Calculations on a P interstitial defect in Ga₂SnO₄ (space group Ama2) with the study of a defect (r²SCAN, against HSE06's band edges) yield an E_form (mid-gap Fermi level, growth conditions favoring the defect) of 4.04 eV and a formation energy of the interstitial with the Fermi level at midgap, referenced to the pure element of 2.30 eV.
Calculations on Sr3Ge2O7 (space group I4/mmm) with DD-r²SCANH with spin-orbit coupling yield a DD-r2SCANH minimum direct gap minus fundamental gap of 0.53 eV.
Calculations on RbCuTe₃ (space group P2₁/c) with hybrid DFT (HSE06) yield a calculated bandgap of 1.02 eV.
With HSE06 with spin-orbit coupling where it matters, averaged at 300 K, over all directions, we obtain for AgZn₂GaSe₄ (space group I-42m) an average effective mass of holes with the HSE06 hybrid functional of 0.75 m0.
With r²SCAN+rVV10, we obtain for CuGa₂AsSe₂ (space group I-4m2) a formation energy of the most stable exchange antisite pair of 0.64 eV.
Calculations on Zn₂Si₂AsP₃ (210) (space group C2) with DFT (r2SCAN) yield a γ_surf of 0.96 J/m^2.
Calculations on Mg₂TeCl₂ (space group R-3m) with HSE06+D3 yield a formation energy from the elements of -1.59 eV per atom.
With a fit to the RPA's screening (on r²SCAN's bands), we obtain for Sr8CaHg7S16 (space group P-1) an inverse range of the dielectric screening of 1.24 Å⁻¹.